{"formula": "MgZnSe2", "sg": "P-4m2", "case": "Fe on Zn's site, an ordered alloy", "xc": "HSE06", "distance from the Fe atom to its nearest neighbour, Se (charge 0) [Å]": 2.49, "displacement of the Fe atom from the lattice site (charge 0) [Å]": 0.00}